Task: estimate the r²SCAN result for Ca3NbO5 (calcium niobium oxide) (space group P-1) (remark: the magnetic order is undecided).
Answer: total magnetic moment per atom 0.04 μB/atom

Q: What does HSEsol give for HgNi3SbO8 (space group R-3m) (remark: the magnetic order is undecided)?
A: The total magnetic moment per atom is 0.08 μB/atom.